First-principles data

At the LAK on r2SCAN geometries level, a Zn atom (neighbours O at 1.81, 1.91 and 2.06 Å; nearest metal In at 2.82 Å; 4.38 Å from the defect) at an O vacancy holding one H (charge 0; as H on metal; the missing O was bonded to 2 In, 1 Ga and 1 Zn; nearest metals Zn at 2.0 Å, Ga at 2.2 Å, In at 2.6 Å, In at 2.9 Å and Ga at 3.2 Å) in low-density amorphous InGaZnO₄ (4.75 g/cm³) (remark: a learned potential made the glass; this form is never the stable one in HSE06) shows a Ns↑ − Ns↓ in the atom's PAW sphere of 0.003 electrons, an α minus β p-electron population in the atom's PAW sphere of 0.002 electrons and a net spin of d character in the atom's projector augmented-wave sphere of 0.000 electrons.